Simulation summary

Compound, Case, Functional, RPBE adsorption energy of Cl [eV]
nickeline (NiAs), (101̄0) surface plane, RPBE, -0.07